Calculated properties

Q: What does scalar-relativistic ωB97M-V give for the vanadium–tantalum neutral-atom pair in isolation (lowest unrestricted SCF solution located) (remark: unlike r2SCAN's)?
A: The number of spin-up minus spin-down electrons with the atoms 0.35 Å apart is 0.00 and the number of spin-up minus spin-down electrons with the atoms 1.8 Å apart is 2.

Q: What does scalar-relativistic r2SCAN give for an isolated pair of neutral K and Tl atoms (lowest electronic state found, spin-unrestricted)?
A: The number of spin-up minus spin-down electrons with the atoms 1.3 Å apart is 2, the number of spin-up minus spin-down electrons with the atoms 1.4 Å apart is 2, the number of spin-up minus spin-down electrons with the atoms 1.5 Å apart is 2, the number of spin-up minus spin-down electrons with the atoms 1.6 Å apart is 2, the number of spin-up minus spin-down electrons with the atoms 1.8 Å apart is 2 and the number of spin-up minus spin-down electrons with the atoms 2 Å apart is 2.

Task: estimate the scalar-relativistic r2SCAN result for an isolated pair of neutral La atoms (lowest electronic state found, spin-unrestricted).
Answer: number of spin-up minus spin-down electrons with the atoms 1.5 Å apart 4, number of spin-up minus spin-down electrons with the atoms 1.6 Å apart 4, number of spin-up minus spin-down electrons with the atoms 1.8 Å apart 4, number of spin-up minus spin-down electrons with the atoms 2 Å apart 4 and number of spin-up minus spin-down electrons with the atoms 2.6 Å apart 6

Q: What does scalar-relativistic r2SCAN give for the aluminum–gallium neutral-atom pair in isolation (lowest unrestricted SCF solution located)?
A: The number of spin-up minus spin-down electrons with the atoms 1.8 Å apart is 2, the number of spin-up minus spin-down electrons with the atoms 2 Å apart is 2 and the number of spin-up minus spin-down electrons with the atoms 2.2 Å apart is 2.